Computed values

InGaZnO₄ (amorphous, low density, 5.24 g/cm³), Ga atom (bonded to 3 O and 1 H; to 4 O without the defect; 1.58 Å from the defect) at an O vacancy holding one H (charge +1; as H on metal; the missing O was bonded to 1 Ga and 2 Zn; nearest metals Ga at 1.6 Å, Zn at 2.0 Å, Zn at 2.1 Å, Zn at 3.4 Å and Ga at 3.6 Å); LAK on r2SCAN geometries (remark: such values missed their lab check; a learned potential made the glass); ⁷¹Ga QCC (C_Q): 21.9 MHz